DFT results

transition-state theory on optB88-vdW//r²SCAN+rVV10 (no better than guessing on published processes) gives the initial uptake of HfCl4 after the inhibitor butylphosphonic acid (100 Pa; a full layer wherever it stays) on bare Cu(111) vs. AlN(0001) with every outermost Al atom capped, NH2:NH3 = 3:1 (precursor pressure of 10 Pa) (remark: r2SCAN+rVV10 missed its lab check on sticking probabilities; first steps on ideal surfaces, not a film's selectivity; the limits are for a further step that takes 1 s or no time; this approach missed its lab check on selectivity; uptake on Cu(111) is rough) a log10 uptake-rate ratio, Cu(111) over AlN, at 150 °C (lower bound) of -17.3, a log10 uptake-rate ratio, Cu(111) over AlN, at 250 °C (lower bound) of -16.9, a log10 uptake-rate ratio, Cu(111) over AlN, at 350 °C (lower bound) of -16.2, a maximum log10 ratio of uptake rates, Cu(111) over AlN, at 150 °C (upper bound) of -11.5, a maximum log10 ratio of uptake rates, Cu(111) over AlN, at 250 °C (upper bound) of -9.7 and a maximum log10 ratio of uptake rates, Cu(111) over AlN, at 350 °C (upper bound) of -8.0.